DFT results

Mg2TiIn3S8 (No. 166), Bi-for-Mg substitution, 1 in 4
functional: r2SCAN
electronic DOS in a window of about ±0.4 eV centered on the Fermi energy: 0.214 states/eV per atom
spin polarisation of the electronic states near the Fermi level: 61.60 %
net spin magnetisation per cell: 2.82 μB
maximum site-projected spin moment: 0.977 μB

Ta3B4 (Immm), Sn substituting for Ta (7-fold site), 1 in 15
functional: vdW-DF3-opt1
electronic DOS in a window of about ±0.4 eV centered on the Fermi energy: 0.274 states/eV per atom

Sr2RhPt3Si4 (No. 115), neutral native Pt interstitial, 30-atom cell
functional: PBEsol
electronic DOS in a window of about ±0.4 eV centered on the Fermi energy: 0.449 states/eV per atom

Pd2Co8Ni (No. 12)
functional: r2SCAN
electronic DOS in a window of about ±0.4 eV centered on the Fermi energy: 0.815 states/eV per atom
spin polarisation of the electronic states near the Fermi level: -68.22 %
maximum site-projected spin moment: 2.061 μB

CaPtGe (No. 157), Si-for-Ge substitution, 1 in 9
functional: HSE06
electronic DOS in a window of about ±0.4 eV centered on the Fermi energy: 0.340 states/eV per atom

Hf3Zr4TiN8 (R-3m), C substituting for N (next to 3 Hf and 3 Zr), 1 in 16
functional: r2SCAN
electronic DOS in a window of about ±0.4 eV centered on the Fermi energy: 0.327 states/eV per atom

Chevrel-phase Mo6TlS8, Se-for-S substitution (3-fold site), 1 in 16
functional: PBEsol
electronic DOS in a window of about ±0.4 eV centered on the Fermi energy: 0.615 states/eV per atom

Pt5GaAs (No. 123)
functional: PBEsol
electronic DOS in a window of about ±0.4 eV centered on the Fermi energy: 0.229 states/eV per atom